We ran DFT-HSE06 on a neutral Si-on-Ge antisite in GeSi7 (Pmn21) (32-atom cell, Si-rich) (remark: doubtful: it includes the strain energy of another functional's geometry) and found that its formation energy is -0.01 eV.
We ran DFT-PBEsol on the neutral Al vacancy (next to 8 Al and 4 Ti) in Al$_4$MoTi (#119) (48-atom cell, μ$_i$ = μ$_i$(pure element)) (remark: doubtful: it relaxed to a cell whose proportions differ from the given one's by over 8%) and found that its formation energy is 1.73 eV.
When a neutral Na antisite on the Sn site (site 1 of 2) in Sn$_2$LiNaBr$_6$ (#146) (30-atom cell, μ$_i$ = μ$_i$(pure element)) is calculated with DFT-HSE06 (remark: doubtful: it includes the strain energy of another functional's geometry), the formation energy is -1.10 eV.
We ran DFT-r2SCAN on a neutral Mg-on-Se antisite in MgSe2 (R-3m) (24-atom cell, Se-rich) and found that its formation energy is 4.13 eV.
We ran BEEF-vdW on a neutral Zn vacancy (site 1 of 3) in La2Zn4InGa3 (P-4m2) (30-atom cell, from the pure elements) (remark: doubtful: it includes the strain energy of another functional's geometry) and found that its formation energy is 1.20 eV.
When a neutral Ta vacancy (next to 12 Co, 3 Ta and 1 W) in Ta2NbWCo8 (P3m1) (36-atom cell, from the pure elements) is calculated with DFT-r2SCAN, the formation energy is 2.59 eV.
When a neutral Ni-on-Cu antisite (next to 8 Cu and 2 Ni) in LaNiCu11 (P-1) (26-atom cell, from the pure elements) is calculated with SevenNet-0 (machine-learned potential), the formation energy is -0.14 eV.
We ran DFT-PBEsol on a neutral Mo antisite on the Ta site (site 1 of 2) in MoTa$_2$ZrS$_8$ (#25) (24-atom cell, μ$_i$ = μ$_i$(pure element)) (remark: doubtful: it includes the strain energy of another functional's geometry) and found that its formation energy is 0.95 eV.
When a neutral Ga-on-Nb antisite in NbZn2Ga (P4/mmm) (32-atom cell, from the pure elements) is calculated with rev-vdW-DF2 (remark: doubtful: it includes the strain energy of another functional's geometry), the formation energy is 2.28 eV.
We ran DFT-PBEsol on the neutral Pd vacancy in Pd$_3$CaS$_4$ (#223) (32-atom cell, μ$_i$ = μ$_i$(pure element)) and found that its formation energy is 2.40 eV.
When the neutral Ti vacancy (site 2 of 3) in Pt$_3$Ti$_4$ (#148) (28-atom host supercell, Ti-rich regime) is calculated with SevenNet-l3i5 (machine-learned potential), the formation energy is 1.32 eV.
We ran DFT-PBEsol on the neutral Ca self-interstitial in AlZn$_7$Ca$_2$ (#115) (30-atom cell, μ$_i$ = μ$_i$(pure element)) (remark: doubtful) and found that its formation energy is 1.70 eV.
When the neutral Si vacancy in Ru$_2$ZrSi$_2$ (#139) (25-atom cell, μ$_i$ = μ$_i$(pure element)) is calculated with DFT-r2SCAN, the formation energy is 3.69 eV.
We ran r2SCAN+D3(BJ) on the neutral S self-interstitial in Ga$_2$In$_2$SSe$_3$ (#156) (48-atom cell, μ$_i$ = μ$_i$(pure element)) and found that its formation energy is 1.29 eV.
We ran DFT-HSE06 on the neutral Sn self-interstitial in SnIn$_2$CaTe$_4$ (#10) (32-atom cell, μ$_i$ = μ$_i$(pure element)) (remark: doubtful: it includes the strain energy of another functional's geometry) and found that its formation energy is 0.96 eV.
When a neutral Pt antisite on the Sr site in PtHfSr$_2$O$_6$ (#12) (30-atom cell, μ$_i$ = μ$_i$(pure element)) is calculated with DFT-r2SCAN, the formation energy is 8.32 eV.
We ran MACE-MPA-0 (machine-learned potential) on a neutral P vacancy (next to 3 Ga and 1 In) in InGa2P3 (P2) (24-atom cell, from the pure elements) and found that its formation energy is 2.24 eV.
When the neutral Cd vacancy in Zn$_2$CdSTe$_2$ (#156) (24-atom cell, μ$_i$ = μ$_i$(pure element)) is calculated with r2SCAN+D3(BJ)-ATM, the formation energy is 3.35 eV.
We ran DFT-HSE06 on a neutral Sn antisite on the Cu site (site 1 of 4) in Sn$_2$Cu$_4$AgPd (#6) (32-atom cell, μ$_i$ = μ$_i$(pure element)) (remark: doubtful: it includes the strain energy of another functional's geometry) and found that its formation energy is 0.80 eV.
When a neutral S antisite on the Te site (next to 3 Hg and 1 Zn) in Zn$_2$HgSTe$_2$ (#156) (24-atom cell, μ$_i$ = μ$_i$(pure element)) is calculated with DFT-HSE06 (remark: doubtful: it includes the strain energy of another functional's geometry), the formation energy is -0.37 eV.
We ran r2SCAN+rVV10 on a neutral N vacancy (site 6 of 8) in In4GaAl3N8 (Cm) (32-atom cell, from the pure elements) and found that its formation energy is 2.11 eV.
When neutral interstitial H in GaCuZrGe (#129) (32-atom cell, μ$_i$ = μ$_i$(pure element)) is calculated with r2SCAN+SOC (remark: doubtful: it includes the strain energy of another functional's geometry), the formation energy is 0.24 eV.
We ran DFT-PBEsol on a neutral Pt antisite on the vanadium site (site 1 of 4) in PtV$_{15}$ (#221) (32-atom host supercell, V-rich regime) and found that its formation energy is 0.83 eV.
When the neutral Y vacancy in Y$_3$La$_5$S$_8$ (#166) (32-atom cell, μ$_i$ = μ$_i$(pure element)) is calculated with DFT-r2SCAN, the formation energy is 2.01 eV.